DFT-r2SCAN run on Zr6FeSn2 (P-62m) finished: mass density = 7.19 g/cm3, decomposition energy (negative if stable) = 25 meV per atom, cohesive energy per atom = 5.42 eV per atom, D(E_F) = 0.96 per eV per atom
r2SCAN+rVV10 run on Rh3Bi2S2 (C2/m) finished: mass density = 9.58 g/cm3, decomposition energy (negative if stable) = 23 meV per atom, cohesive energy per atom = 4.53 eV per atom, D(E_F) = 0.42 per eV per atom